DFT results

AuYCaTe₃ [No. 12]
functional: r²SCAN+rVV10
electronic density of states N(E_F) with SO coupling: 0.04 per eV per atom

Tl2CrCl6 [Fm-3m]
functional: r²SCAN+U+rVV10
electronic density of states N(E_F) with SO coupling: 0.39 per eV per atom

NpGdSe₄ [No. 44]
functional: r²SCAN+rVV10
electronic density of states N(E_F) with SO coupling: 0.48 per eV per atom

InPt₉Cr₂ [No. 123]
functional: DFT (r2SCAN)
electronic density of states N(E_F) with SO coupling: 0.91 per eV per atom

Sn₃CuSr₃ [No. 12]
functional: DFT (r2SCAN)
electronic density of states N(E_F) with SO coupling: 0.29 per eV per atom

Ba₆PTe₂Br₃ [No. 12]
functional: r²SCAN+rVV10
electronic density of states N(E_F) with SO coupling: 0.37 per eV per atom

Hf₃Sc [No. 59]
functional: DFT (r2SCAN)
electronic density of states N(E_F) with SO coupling: 0.68 per eV per atom
cohesive energy E_c including the spin-orbit interaction: 5.52 eV atom⁻¹

Au₂Ag₇ [No. 189]
functional: DFT (r2SCAN)
electronic density of states N(E_F) with SO coupling: 0.25 per eV per atom

MoW₂Te₂S₄ [No. 156]
functional: r²SCAN+rVV10
electronic density of states N(E_F) with SO coupling: 0.04 per eV per atom

Sc2InIrO8 [Cmmm]
functional: DFT (r2SCAN)
electronic density of states N(E_F) with SO coupling: 0.22 per eV per atom

SnNiBa [No. 12]
functional: r²SCAN+rVV10
electronic density of states N(E_F) with SO coupling: 0.96 per eV per atom

Hg₂LiI [No. 63]
functional: r²SCAN+rVV10
electronic density of states N(E_F) with SO coupling: 0.10 per eV per atom

RhTa₂Zr₂ [No. 139]
functional: DFT (r2SCAN)
electronic density of states N(E_F) with SO coupling: 0.99 per eV per atom
cohesive energy E_c including the spin-orbit interaction: 6.62 eV atom⁻¹

InBi₂O₆ [No. 150]
functional: DFT (r2SCAN)
electronic density of states N(E_F) with SO coupling: 0.20 per eV per atom

AgSb [No. 2]
functional: DFT (r2SCAN)
electronic density of states N(E_F) with SO coupling: 0.33 per eV per atom

Sn₂RuSr [No. 11]
functional: DFT (r2SCAN)
electronic density of states N(E_F) with SO coupling: 0.50 per eV per atom

In₄Pt₅Pd₄ [No. 87]
functional: DFT (r2SCAN)
electronic density of states N(E_F) with SO coupling: 0.39 per eV per atom

PtIr₃La₂Si₄ [No. 115]
functional: DFT (r2SCAN)
electronic density of states N(E_F) with SO coupling: 0.49 per eV per atom
cohesive energy E_c including the spin-orbit interaction: 6.15 eV atom⁻¹

PtY₆Se₄ [No. 63]
functional: DFT (r2SCAN)
electronic density of states N(E_F) with SO coupling: 0.41 per eV per atom

GaZnHf [No. 74]
functional: DFT (r2SCAN)
electronic density of states N(E_F) with SO coupling: 0.48 per eV per atom

SrPdSn [Pnma]
functional: DFT (r2SCAN)
electronic density of states N(E_F) with SO coupling: 0.39 per eV per atom

SrPdSn2Si [I4mm]
functional: DFT (r2SCAN)
electronic density of states N(E_F) with SO coupling: 0.30 per eV per atom

AuAs₃ [No. 25]
functional: DFT (r2SCAN)
electronic density of states N(E_F) with SO coupling: 0.31 per eV per atom

SnAu₂Ba₂ [No. 15]
functional: DFT (r2SCAN)
electronic density of states N(E_F) with SO coupling: 0.20 per eV per atom

AuSbPo [C2/c]
functional: r²SCAN+rVV10
electronic density of states N(E_F) with SO coupling: 0.16 per eV per atom

Bi₂Ba₆PS [No. 14]
functional: r²SCAN+rVV10
electronic density of states N(E_F) with SO coupling: 0.39 per eV per atom

Sn₇Rh₁₂Sr₂ [No. 174]
functional: DFT (r2SCAN)
electronic density of states N(E_F) with SO coupling: 0.61 per eV per atom

Pd₄TiZrHfAs₄ [No. 6]
functional: DFT (r2SCAN)
electronic density of states N(E_F) with SO coupling: 0.13 per eV per atom

SnFeBa₂O₆ [No. 123]
functional: r²SCAN+U
electronic density of states N(E_F) with SO coupling: 0.10 per eV per atom

TlLiSbBr₆ [No. 149]
functional: r²SCAN+rVV10
electronic density of states N(E_F) with SO coupling: 0.60 per eV per atom

CrHfSi [No. 189]
functional: DFT (r2SCAN)
electronic density of states N(E_F) with SO coupling: 0.34 per eV per atom
cohesive energy E_c including the spin-orbit interaction: 5.31 eV atom⁻¹

CaSr₂SbO₆ [No. 14]
functional: DFT (r2SCAN)
electronic density of states N(E_F) with SO coupling: 0.44 per eV per atom